Calculated properties

At the GGA-PBEsol level, a (11-20)-oriented film of La₂Zr₃Zn₂ (about 8 Å thick (on the ordered crystal's own axes)) shows a DOS near EF (about ±0.2 eV) of 1.170 states/eV per atom.

At the r2SCAN+D3(BJ) level, NaGaSi(11-20) surface in No. 194 (8.2 Å film) shows an EA of 3.60 eV.